With PBEsol, we obtain for intermetallic ZrSc5Fe4Cu2 (space group I4/mmm, #139) an energy of mixing from Sc3Fe2Cu and Zr3Fe2Cu in the P4/mmm structure of -36.90 meV/atom.